HSE06//r2SCAN+rVV10 predicts that the removal of one surface atom as SiH4(g) on Si(110), with one H on each top Si atom, after adsorbing 3.2 H per nm² (1.25 nm² cell) (remark: not checked against measurements; a rebuilt layer, which a real surface needn't reach; an upper bound) has a removal energy at the easiest site found, with any ligands taken from the surface of 1.73 eV. r2SCAN+rVV10 gives the removal of one surface atom as AlO(g) on initially unpassivated aluminum (110) surface with oxygen adsorbed to an areal density of 4.4 atoms/nm² (0.90 nm² cell) (remark: not checked against measurements; a rebuilt layer, which a real surface needn't reach; an upper bound) a removal energy at the easiest site found, with any ligands taken from the surface of 6.34 eV.